Compound, Symmetry, Theory, Bulk modulus B0 [GPa]
MgS6V2, C2/m, PET-OMAD-S (machine-learned potential), 38
Pd3CuAu2In6, R-3, PBEsol, 98